Relaxed structures from a DFT study of these cases:
- an O vacancy with added H near the interface of Al2O3 on Ge(001)
- an O vacancy near the interface of Al2O3 on Ge(001)

They can include metastable forms and reference structures, such as a clean host or a free molecule. Learned potentials proposed many of the starting structures, and made any amorphous part.

A periodic cell (Al52Ge96H5O89, net moment 1 μB), relaxed in r2SCAN:
242
Lattice="11.3521 0 0 0 11.3521 0 0.9681 0.4424 29.8057" pbc="T T T"
O 8.505 8.774 0.085
Ge 5.023 10.602 0.405
Ge 2.058 1.974 0.498
Ge 4.398 4.246 0.474
Ge 7.468 1.438 0.697
Ge 10.575 4.908 0.716
Ge 1.062 6.558 0.817
Ge 7.451 7.465 0.854
Ge 9.865 9.73 0.894
Ge 3.342 0.337 1.864
Ge 0.27 3.042 1.869
Ge 5.96 2.95 1.91
Ge 3.065 5.749 1.947
Ge 5.809 8.825 1.963
Ge 8.837 5.869 2.097
Ge 0.225 8.487 2.076
Ge 8.749 0.079 2.197
Ge 1.742 10.149 3.195
Ge 4.447 7.279 3.311
Ge 10.266 1.582 3.359
Ge 1.729 4.31 3.433
Ge 7.321 4.431 3.352
Ge 4.611 1.613 3.482
Ge 7.307 10.017 3.536
Ge 10.169 7.246 3.618
Ge 0.342 0.161 4.735
Ge 8.778 2.992 4.749
Ge 5.91 5.876 4.75
Ge 3.057 8.703 4.727
Ge 5.955 0.152 4.894
Ge 3.129 2.958 4.877
Ge 0.296 5.758 4.852
Ge 8.746 8.665 4.958
Ge 7.394 1.595 6.242
Ge 4.526 4.449 6.209
Ge 10.186 4.372 6.226
Ge 1.681 7.27 6.203
Ge 4.484 10.071 6.213
Ge 10.234 10.143 6.208
Ge 1.699 1.532 6.257
Ge 7.314 7.219 6.277
Ge 8.813 0.177 7.645
Ge 0.251 2.965 7.639
Ge 5.936 3.017 7.618
Ge 3.101 5.849 7.616
Ge 8.769 5.793 7.637
Ge 0.253 8.68 7.609
Ge 5.897 8.671 7.644
Ge 3.105 0.118 7.662
Ge 4.521 1.579 9.043
Ge 1.684 4.41 9.032
Ge 10.186 7.252 9.02
Ge 7.356 10.096 9.029
Ge 10.198 1.583 9.088
Ge 7.341 4.409 9.057
Ge 4.498 7.247 9.054
Ge 1.673 10.063 9.053
Ge 11.619 5.846 10.428
Ge 8.73 8.627 10.432
Ge 5.955 0.177 10.453
Ge 11.642 0.16 10.453
Ge 3.079 2.97 10.466
Ge 8.732 2.99 10.467
Ge 5.933 5.851 10.45
Ge 3.064 8.626 10.461
Ge 4.519 4.429 11.837
Ge 10.156 4.454 11.807
Ge 4.505 10.065 11.796
Ge 10.183 10.075 11.761
Ge 1.674 1.554 11.935
Ge 7.329 1.603 11.926
Ge 1.671 7.22 11.919
Ge 7.309 7.244 11.928
Ge 11.501 3.024 13.227
Ge 11.566 8.703 13.223
Ge 8.814 11.469 13.193
Ge 5.885 3.07 13.332
Ge 3.12 5.773 13.318
Ge 8.742 5.786 13.305
Ge 5.838 8.681 13.299
Ge 3.158 11.42 13.284
Ge 10.13 7.329 14.638
Ge 7.283 10.189 14.587
Ge 10.17 1.538 14.676
Ge 4.523 1.554 14.707
Ge 1.658 4.316 14.669
Ge 1.644 10.028 14.697
Ge 4.45 7.241 14.812
Ge 7.482 4.281 14.853
Ge 0.684 0.575 15.883
Ge 6.412 0.647 15.927
Ge 2.51 2.321 15.898
Ge 11.573 5.856 15.891
Ge 6.322 6.113 15.976
Ge 8.57 8.71 15.987
Ge 8.32 2.292 16.141
Ge 2.599 8.294 16.184
O 7.439 7.416 16.642
H 10.794 5.1 16.987
O 1.188 7.046 16.99
H 6.052 0.263 17.348
O 9.158 9.56 17.429
O 6.261 3.241 17.523
O 11.491 0.282 17.594
O 2.726 2.558 17.615
O 3.155 9.101 17.613
H 10.82 10.93 17.562
O 5.884 5.988 17.77
O 8.753 2.271 17.952
O 6.123 9.295 18.046
Al 6.46 7.6 18.428
Al 5.706 4.441 18.598
Al 1.002 6.605 18.711
Al 4.494 9.197 18.676
Al 7.047 2.29 18.831
Al 1.755 3.203 18.826
O 1.849 5.047 18.876
O 11.386 3.059 19.128
Al 8.595 9.405 19.067
O 5.82 1.147 19.185
O 8.006 7.67 19.307
O 10.682 6.085 19.406
Al 9.85 2.127 19.523
O 4.977 7.743 19.593
O 1.472 7.886 19.738
O 4.511 4.655 19.818
O 6.853 3.847 19.966
O 10.12 8.882 19.984
O 4.346 10.393 19.971
Al 9.491 7.194 20.12
O 7.744 10.538 20.069
Al 6.016 11.138 20.146
O 8.142 1.747 20.203
Al 11.102 4.513 20.247
O 2.498 3.087 20.419
Al 2.865 4.901 20.402
O 10.266 0.634 20.61
Al 11.776 8.905 20.63
O 9.662 3.681 20.721
O 1.314 10.454 20.998
Al 3.109 10.441 21.219
Al 5.68 4.388 21.268
O 1.011 5.09 21.333
O 3.208 6.387 21.317
Al 4.659 7.502 21.323
Al 8.159 3.109 21.412
Al 8.48 11.652 21.375
O 5.821 6.125 21.607
Al 11.591 0.414 21.732
O 8.932 6.885 21.781
O 6.269 11.462 21.934
Al 2.737 2.374 22.003
Al 1.614 6.614 22.038
O 11.51 7.729 22
O 3.45 0.643 22.083
O 4.557 3.316 22.148
O 6.331 8.472 22.115
O 3.542 8.927 22.071
Al 7.187 6.944 22.303
O 0.971 1.865 22.37
O 7.216 4.189 22.428
O 8.601 1.713 22.515
O 8.507 10.336 22.714
Al 4.96 0.597 23.062
Al 10.158 7.176 23.072
Al 6.782 9.838 23.144
O 11.226 10.896 23.235
O 2.57 3.226 23.599
O 1.908 6.572 23.709
Al 3.873 9.058 23.828
Al 4.299 3.46 23.909
O 5.137 10.368 23.86
O 7.485 6.438 23.96
Al 0.87 2.665 24.113
Al 9.725 10.269 24.064
Al 8.812 1.858 24.221
Al 7.138 4.577 24.166
O 10.454 5.809 24.186
O 9.95 8.466 24.221
O 4.86 1.812 24.329
O 10.273 2.873 24.391
O 4.531 7.603 24.39
O 5.326 4.79 24.561
Al 1.033 10.907 24.628
O 7.362 2.768 24.656
O 2.584 10.013 24.661
Al 0.818 5.901 24.773
O 7.164 9.119 24.861
O 8.994 11.624 25.013
O 1.294 1.223 25.117
O 12.155 4.212 25.227
Al 9.983 4.382 25.388
Al 7.686 7.465 25.397
Al 4.92 6.349 25.473
O 11.18 10.06 25.623
O 8.202 4.719 25.699
Al 10.717 8.252 26
Al 5.184 1.469 26.085
O 12.015 6.98 26.164
O 6.577 11.729 26.215
Al 6.443 9.971 26.308
Al 7.312 3.263 26.405
Al 3.247 10.152 26.399
O 3.724 0.581 26.472
O 6.374 6.872 26.477
O 9.063 7.637 26.462
O 2.754 3.104 26.66
O 3.773 5.884 26.728
Al 2.135 1.443 26.839
O 5.636 3.001 26.831
Al 8.384 11.711 26.778
O 4.886 9.589 26.944
O 8.47 2.161 27.047
Al 0.903 3.829 27.012
O 2.768 8.499 26.958
O 10.44 4.032 27.068
O 1.692 10.956 27.245
Al 2.148 6.835 27.29
O 7.938 9.968 27.345
Al 11.263 10.578 27.488
O 11.942 2.168 27.558
Al 3.477 4.348 27.616
O 9.99 11.755 27.588
O 10.733 8.904 27.706
Al 10.136 2.28 27.825
O 1.78 5.093 27.872
Al 8.996 8.678 28.005
Al 6.421 6.816 28.29
Al 3.887 8.599 28.442
O 2.644 1.354 28.948
O 6.254 5.175 28.859
O 8.009 7.456 28.921
H 5.55 10.556 28.857
O 2.552 7.333 28.979
Al 2.141 11.036 29.022
H 10.956 5.118 29.143
O 5.261 7.781 29.059
O 3.961 3.783 29.345
O 11.773 10.82 29.33
O 3.313 9.917 29.445
O 9.651 2.607 29.496
O 7.33 0.765 29.636

A periodic cell (Al52Ge96H5O89, charge -1), relaxed in r2SCAN:
242
Lattice="11.3521 0 0 0 11.3521 0 0.9681 0.4424 29.8057" pbc="T T T"
O 8.527 8.758 0.061
Ge 5.03 10.589 0.413
Ge 2.054 1.973 0.506
Ge 4.395 4.243 0.471
Ge 7.487 1.433 0.679
Ge 10.586 4.895 0.721
Ge 1.068 6.553 0.796
Ge 7.462 7.463 0.833
Ge 9.878 9.723 0.871
Ge 3.355 0.333 1.872
Ge 5.978 2.947 1.899
Ge 0.289 3.047 1.899
Ge 3.073 5.755 1.939
Ge 5.831 8.819 1.974
Ge 8.848 5.869 2.096
Ge 0.24 8.484 2.061
Ge 8.77 0.076 2.183
Ge 1.756 10.134 3.203
Ge 4.465 7.268 3.319
Ge 10.282 1.568 3.372
Ge 1.756 4.318 3.446
Ge 7.338 4.421 3.357
Ge 4.638 1.608 3.482
Ge 7.336 10.016 3.537
Ge 10.19 7.246 3.614
Ge 0.365 0.15 4.75
Ge 8.799 2.985 4.769
Ge 5.932 5.866 4.764
Ge 3.081 8.694 4.75
Ge 5.98 0.145 4.9
Ge 3.16 2.956 4.882
Ge 0.314 5.757 4.86
Ge 8.773 8.662 4.964
Ge 4.555 4.435 6.234
Ge 10.216 4.367 6.242
Ge 1.697 7.254 6.23
Ge 4.516 10.065 6.229
Ge 10.259 10.129 6.231
Ge 1.732 1.528 6.26
Ge 7.416 1.578 6.267
Ge 7.343 7.213 6.285
Ge 0.273 8.667 7.649
Ge 3.133 0.114 7.673
Ge 8.847 0.168 7.679
Ge 0.287 2.957 7.652
Ge 5.967 3.003 7.654
Ge 3.129 5.834 7.65
Ge 8.797 5.789 7.653
Ge 5.932 8.662 7.66
Ge 4.547 1.556 9.078
Ge 10.244 1.579 9.112
Ge 1.71 4.388 9.075
Ge 7.391 4.394 9.081
Ge 4.536 7.241 9.073
Ge 10.206 7.228 9.069
Ge 1.706 10.062 9.07
Ge 7.386 10.079 9.064
Ge 5.994 0.163 10.496
Ge 11.689 0.158 10.481
Ge 3.104 2.94 10.518
Ge 8.795 2.991 10.501
Ge 5.97 5.833 10.464
Ge 11.645 5.821 10.488
Ge 3.096 8.624 10.47
Ge 8.768 8.625 10.492
Ge 4.513 10.058 11.827
Ge 10.232 10.085 11.802
Ge 4.56 4.411 11.852
Ge 10.231 4.394 11.905
Ge 1.71 7.231 11.943
Ge 1.701 1.525 12.014
Ge 7.397 1.598 11.951
Ge 7.336 7.213 11.965
Ge 8.901 11.502 13.248
Ge 5.945 3.057 13.338
Ge 3.136 5.739 13.311
Ge 8.802 5.773 13.346
Ge 5.842 8.657 13.31
Ge 11.642 8.74 13.267
Ge 11.527 2.919 13.396
Ge 3.195 11.404 13.363
Ge 7.322 10.17 14.53
Ge 10.184 7.359 14.646
Ge 4.587 1.586 14.749
Ge 1.774 4.266 14.747
Ge 4.473 7.173 14.811
Ge 1.582 10.143 14.829
Ge 10.39 1.257 14.918
Ge 7.525 4.253 14.874
Ge 11.692 5.896 15.831
Ge 6.5 0.638 15.888
Ge 2.429 2.079 15.851
Ge 6.373 6.096 16.021
Ge 8.584 8.72 15.961
Ge 8.447 2.23 16.09
Ge 2.676 8.348 16.15
O 7.499 7.4 16.634
Ge 0.678 11.484 16.8
O 1.358 7.097 16.917
H 10.926 5.201 16.976
O 9.066 9.653 17.349
H 6.184 11.553 17.304
O 6.075 3.266 17.566
O 3.324 9.009 17.605
O 2.927 2.544 17.705
O 5.962 6.027 17.821
O 8.701 2.332 17.938
H 3.833 2.313 17.995
O 0.649 10.186 18.013
O 6.256 9.285 18.092
Al 6.619 7.596 18.503
Al 1.016 6.64 18.639
Al 5.684 4.517 18.652
Al 4.626 9.164 18.689
Al 6.979 2.331 18.805
Al 1.757 3.263 18.812
O 1.903 5.074 18.764
O 11.377 3.1 19.033
Al 8.592 9.456 19.009
O 5.725 1.217 19.212
O 10.694 6.159 19.285
O 8.16 7.721 19.353
Al 9.801 2.204 19.498
O 5.08 7.735 19.633
Al 11.883 9.491 19.573
O 1.371 7.928 19.762
O 4.467 4.69 19.856
O 10.166 9.115 19.868
O 4.382 10.395 19.939
O 6.826 3.899 19.981
O 7.734 10.605 20.036
Al 11.042 4.605 20.13
Al 6.017 11.192 20.146
O 8.093 1.793 20.178
Al 9.741 7.403 20.331
O 2.498 3.097 20.383
Al 2.797 4.96 20.405
O 10.266 0.713 20.547
O 9.639 3.724 20.651
O 1.374 10.64 20.767
O 1.024 5.114 21.164
O 3.094 6.499 21.231
Al 3.114 10.489 21.158
Al 8.501 0.333 21.326
Al 5.634 4.403 21.297
Al 4.579 7.526 21.323
Al 8.131 3.161 21.378
Al 11.606 0.433 21.653
O 5.665 6.118 21.727
Al 1.379 6.84 21.707
O 11.036 7.404 21.695
O 8.713 6.904 21.792
O 6.239 11.478 21.942
Al 2.728 2.39 21.974
O 3.505 8.992 22.042
O 3.441 0.666 22.069
O 6.228 8.496 22.147
O 4.548 3.283 22.151
O 0.957 1.889 22.339
Al 7.055 6.961 22.333
O 7.184 4.202 22.433
O 8.617 1.752 22.471
O 8.489 10.361 22.671
Al 4.932 0.609 23.066
Al 9.981 7.094 23.051
Al 6.756 9.872 23.115
O 11.249 10.898 23.158
O 1.556 6.847 23.438
O 2.552 3.252 23.566
Al 3.84 9.074 23.792
Al 4.273 3.454 23.908
O 5.113 10.384 23.874
O 7.392 6.439 23.993
Al 9.738 10.259 23.981
Al 0.852 2.692 24.069
Al 8.815 1.863 24.181
Al 7.101 4.577 24.171
O 10.338 5.783 24.211
O 9.941 8.455 24.173
O 4.835 1.816 24.341
O 10.269 2.885 24.39
O 4.415 7.592 24.395
O 7.358 2.758 24.637
O 5.29 4.779 24.577
Al 12.113 5.966 24.619
O 2.578 10.041 24.647
Al 1.029 10.922 24.567
O 7.142 9.127 24.842
O 9.006 11.619 24.959
O 1.293 1.24 25.069
O 0.83 4.28 25.148
Al 9.934 4.401 25.374
Al 7.656 7.482 25.394
Al 4.905 6.36 25.464
O 11.187 10.064 25.567
O 8.155 4.712 25.713
Al 10.714 8.25 25.927
Al 5.182 1.467 26.084
O 12.029 6.986 26.079
O 6.582 11.732 26.193
Al 6.431 9.978 26.287
Al 7.307 3.24 26.39
O 9.056 7.632 26.43
Al 3.238 10.163 26.375
O 3.719 0.591 26.476
O 6.343 6.907 26.483
O 2.762 3.122 26.618
O 3.764 5.896 26.728
Al 8.402 11.702 26.723
Al 2.123 1.461 26.777
O 5.645 2.982 26.846
Al 0.897 3.865 26.932
O 2.749 8.517 26.947
O 4.877 9.601 26.942
O 8.482 2.149 27.019
O 10.439 4.048 27.03
Al 2.128 6.844 27.246
O 1.684 10.978 27.217
O 7.941 9.968 27.316
Al 11.267 10.566 27.433
O 11.947 2.198 27.494
O 10.007 11.753 27.54
Al 3.449 4.361 27.61
O 10.735 8.896 27.65
Al 10.148 2.281 27.781
O 1.758 5.103 27.845
Al 9 8.671 27.963
Al 6.398 6.834 28.29
Al 3.869 8.611 28.426
O 6.245 5.192 28.863
O 7.999 7.468 28.902
H 5.557 10.538 28.867
O 2.612 1.373 28.96
O 2.532 7.335 28.953
Al 2.128 11.052 28.99
O 5.238 7.795 29.066
H 10.971 5.077 29.152
O 3.944 3.789 29.346
O 11.765 10.806 29.296
O 3.295 9.932 29.43
O 9.664 2.589 29.462
O 7.335 0.754 29.647

A periodic cell (Al52Ge96H5O89, charge -1), relaxed in r2SCAN:
242
Lattice="11.3521 0 0 0 11.3521 0 0.9681 0.4424 29.8057" pbc="T T T"
O 8.522 8.76 0.066
Ge 5.023 10.59 0.414
Ge 2.052 1.971 0.51
Ge 4.391 4.241 0.474
Ge 7.485 1.434 0.68
Ge 10.583 4.894 0.719
Ge 1.065 6.552 0.797
Ge 7.458 7.465 0.834
Ge 9.876 9.723 0.87
Ge 3.353 0.335 1.877
Ge 5.977 2.949 1.9
Ge 0.287 3.049 1.901
Ge 3.071 5.757 1.939
Ge 5.827 8.821 1.974
Ge 8.847 5.871 2.095
Ge 0.24 8.485 2.059
Ge 8.769 0.077 2.184
Ge 1.754 10.136 3.204
Ge 4.462 7.27 3.319
Ge 10.28 1.569 3.372
Ge 1.754 4.323 3.445
Ge 7.336 4.424 3.357
Ge 4.638 1.613 3.484
Ge 7.333 10.019 3.536
Ge 10.189 7.248 3.613
Ge 0.362 0.152 4.753
Ge 8.8 2.99 4.769
Ge 5.931 5.87 4.763
Ge 3.081 8.7 4.75
Ge 5.982 0.152 4.9
Ge 3.159 2.964 4.881
Ge 0.316 5.764 4.86
Ge 8.772 8.666 4.961
Ge 4.553 4.444 6.235
Ge 10.218 4.373 6.239
Ge 1.697 7.262 6.231
Ge 4.516 10.073 6.227
Ge 10.255 10.13 6.233
Ge 1.731 1.535 6.256
Ge 7.417 1.585 6.267
Ge 7.343 7.219 6.282
Ge 0.292 2.966 7.648
Ge 8.801 5.798 7.647
Ge 3.134 0.127 7.668
Ge 8.846 0.174 7.68
Ge 5.966 3.011 7.652
Ge 3.131 5.847 7.653
Ge 0.272 8.671 7.654
Ge 5.937 8.674 7.656
Ge 4.549 1.563 9.078
Ge 10.25 1.587 9.105
Ge 1.714 4.395 9.072
Ge 7.392 4.407 9.07
Ge 10.206 7.228 9.075
Ge 4.538 7.262 9.071
Ge 1.702 10.082 9.063
Ge 7.388 10.085 9.068
Ge 5.993 0.17 10.499
Ge 11.687 0.169 10.488
Ge 3.109 2.952 10.515
Ge 8.797 2.999 10.481
Ge 11.649 5.818 10.494
Ge 5.983 5.856 10.453
Ge 8.776 8.636 10.497
Ge 3.102 8.661 10.46
Ge 4.577 4.429 11.829
Ge 4.509 10.082 11.849
Ge 10.231 10.098 11.818
Ge 7.415 1.601 11.931
Ge 10.22 4.387 11.904
Ge 1.707 7.272 11.91
Ge 1.706 1.543 12.015
Ge 7.342 7.227 11.969
Ge 3.181 5.828 13.246
Ge 6 3.092 13.297
Ge 5.849 8.675 13.321
Ge 11.657 8.761 13.277
Ge 8.9 11.517 13.265
Ge 11.501 2.9 13.401
Ge 8.809 5.783 13.35
Ge 3.181 11.427 13.391
Ge 1.713 4.425 14.574
Ge 10.177 7.385 14.645
Ge 7.316 10.184 14.556
Ge 4.677 1.596 14.675
Ge 4.494 7.188 14.829
Ge 7.555 4.245 14.883
Ge 1.58 10.156 14.867
Ge 10.402 1.216 14.965
H 1.728 1.568 15.366
Ge 2.797 2.619 15.788
Ge 11.681 5.943 15.848
Ge 6.502 0.647 15.929
Ge 6.383 6.071 16.026
Ge 8.568 8.717 15.98
Ge 8.462 2.218 16.11
Ge 2.678 8.352 16.16
O 7.515 7.364 16.634
O 1.356 7.107 16.933
Ge 0.777 11.468 16.938
H 10.963 5.162 16.964
H 6.076 0.271 17.336
O 9.048 9.639 17.37
O 2.736 2.639 17.529
O 6.203 3.273 17.525
O 3.313 9.034 17.612
O 5.941 5.996 17.813
O 8.746 2.308 17.944
O 11.898 10.092 18.006
O 6.258 9.247 18.07
Al 6.6 7.56 18.516
Al 5.663 4.457 18.625
Al 1.011 6.643 18.663
Al 4.632 9.166 18.685
Al 7.024 2.319 18.802
Al 1.75 3.258 18.753
O 1.884 5.094 18.782
Al 8.572 9.426 19.029
O 11.366 3.109 19.054
O 5.801 1.178 19.184
O 10.69 6.151 19.296
O 8.142 7.689 19.364
Al 9.823 2.207 19.518
O 5.066 7.729 19.629
Al 11.854 9.464 19.603
O 4.468 4.688 19.843
O 1.369 7.925 19.784
O 10.141 9.09 19.9
O 4.396 10.39 19.941
O 6.814 3.868 19.98
Al 11.053 4.592 20.145
O 7.734 10.581 20.061
O 8.123 1.785 20.184
Al 6.028 11.186 20.164
O 2.485 3.085 20.35
Al 9.728 7.375 20.346
Al 2.791 4.938 20.391
O 10.277 0.695 20.552
O 9.638 3.73 20.677
O 1.372 10.631 20.755
Al 3.116 10.482 21.149
O 1.024 5.094 21.193
O 3.09 6.477 21.235
Al 8.522 0.323 21.325
Al 5.628 4.397 21.28
Al 4.567 7.51 21.319
Al 8.129 3.153 21.383
Al 11.616 0.423 21.656
O 5.663 6.112 21.721
Al 1.38 6.813 21.726
O 11.035 7.378 21.708
O 8.705 6.896 21.809
Al 2.721 2.392 21.945
O 3.5 8.984 22.038
O 6.228 11.47 21.958
O 3.431 0.659 22.064
O 4.538 3.28 22.137
O 6.221 8.493 22.153
O 0.953 1.883 22.336
Al 7.044 6.957 22.339
O 7.175 4.192 22.434
O 8.615 1.739 22.477
O 8.488 10.356 22.678
Al 4.915 0.6 23.07
Al 9.976 7.085 23.061
Al 6.749 9.874 23.114
O 11.25 10.885 23.159
O 1.562 6.845 23.456
O 2.545 3.247 23.551
Al 3.834 9.064 23.788
Al 4.264 3.451 23.892
O 5.102 10.377 23.885
O 7.378 6.432 24.001
Al 9.736 10.253 23.984
Al 0.852 2.688 24.06
Al 8.812 1.856 24.184
Al 7.093 4.568 24.171
O 10.336 5.779 24.225
O 9.94 8.449 24.181
O 4.826 1.817 24.338
O 10.265 2.879 24.395
O 4.412 7.587 24.401
O 7.353 2.749 24.643
O 5.282 4.77 24.576
Al 12.112 5.959 24.628
O 2.573 10.031 24.649
Al 1.027 10.914 24.567
O 7.137 9.125 24.846
O 9.006 11.614 24.966
O 1.29 1.234 25.065
O 0.832 4.271 25.151
Al 9.929 4.393 25.378
Al 7.648 7.48 25.397
Al 4.903 6.351 25.463
O 11.186 10.058 25.572
O 8.15 4.705 25.716
Al 10.711 8.243 25.932
Al 5.175 1.468 26.08
O 12.025 6.978 26.091
O 6.576 11.732 26.195
Al 6.424 9.977 26.287
Al 7.302 3.235 26.393
O 9.049 7.629 26.434
Al 3.237 10.155 26.372
O 3.715 0.584 26.473
O 6.337 6.902 26.488
O 2.76 3.112 26.619
O 3.765 5.888 26.731
Al 8.397 11.699 26.726
Al 2.118 1.452 26.765
O 5.638 2.981 26.851
Al 0.898 3.856 26.932
O 8.475 2.146 27.029
O 10.439 4.041 27.035
O 2.749 8.511 26.951
O 4.875 9.599 26.955
Al 2.13 6.835 27.249
O 1.683 10.972 27.219
O 7.933 9.968 27.32
Al 11.264 10.562 27.432
O 11.946 2.188 27.495
O 10.002 11.749 27.545
Al 3.453 4.35 27.607
O 10.728 8.893 27.654
Al 10.146 2.276 27.782
O 1.761 5.092 27.85
Al 8.993 8.671 27.961
Al 6.393 6.833 28.293
Al 3.869 8.61 28.429
O 6.246 5.191 28.871
O 7.995 7.469 28.907
H 5.547 10.543 28.867
O 2.612 1.367 28.97
O 2.531 7.33 28.955
Al 2.127 11.048 28.99
O 5.235 7.791 29.076
H 10.967 5.075 29.15
O 11.763 10.805 29.297
O 3.945 3.783 29.351
O 3.29 9.925 29.438
O 9.666 2.586 29.466
O 7.329 0.755 29.655
